First-principles data

Task: estimate the transition-state theory on r2SCAN+rVV10 (no better than guessing on published processes) result for the initial uptake of tricarbonyl(trimethylenemethane)ruthenium after the inhibitor butanethiol (100 Pa; a full layer wherever it stays) on bare Pt(111) versus amorphous SiO2 with 4.1 OH per nm² (precursor at 10 Pa) (remark: this method missed its lab check on sticking probabilities; first steps on ideal surfaces, not a film's selectivity; one patch of a glass that a learned potential made; the reference surface relaxed to a lower form; the slab has a lower form; this approach missed its lab check on selectivity; uptake on Pt(111) may be too low).
Answer: log10[uptake rate on Pt(111) / uptake rate on SiO2] at 150 °C -38.4